DFT results

crystal  symmetry  case  theory  result
Ti4CuZn  -  (110)-cut slab, about 10 Å thick, with Ag for the outermost Cu  r²SCAN  magnetic moment 0.36 μB per atom
CaPdCuZn  R3m  (11-20) surface, 8.5 Å film  r2SCAN+D3(BJ)  electronic density of states near the Fermi level (within about 0.2 eV) 0.431 states/eV per atom